{"compound": "tetragonal AgLiIn2Se4", "space_group": "I-4", "method": "DFT-r2SCAN", "remark": "doubtful", "static k value": 9.4}
{"compound": "NiAs-type MgTe", "space_group": "P63/mmc", "system": "+1.5% biaxial strain in the (0001) plane", "lab value": "unstrained MgTe (β, wurtzite, P63mc): static permittivity 6.1", "method": "DFT-PBEsol", "static k value": 20.2}
{"compound": "tetragonal Rb2KTeH", "space_group": "P4/mmm", "system": "uniaxially strained by +2% along [100]", "method": "r2SCAN+D3(BJ)-ATM", "static k value": 11.2}
{"compound": "cubic Cs6OTe2", "space_group": "Fm-3m", "method": "DFT-PBEsol", "static k value": 11.7}
{"compound": "CdInGaSe2Te2", "space_group": "C2", "method": "r2SCAN+D3(BJ)", "static k value": 10.7}
{"compound": "orthorhombic ordered Cd0.5Mg0.5S", "space_group": "Pmn21", "system": "uniaxially strained by +2.4% along [001]", "method": "r2SCAN+D3(BJ)-ATM", "static k value": 7.4}
{"compound": "hexagonal Na3Ba3P2Sb", "space_group": "P-62m", "method": "DFT-r2SCAN", "remark": "doubtful", "static k value": 19.8}
{"compound": "rhombohedral CdCN2", "space_group": "R-3m", "system": "ε_biax = -1% in the (0001) plane", "method": "DFT-r2SCAN", "static k value": 10.8}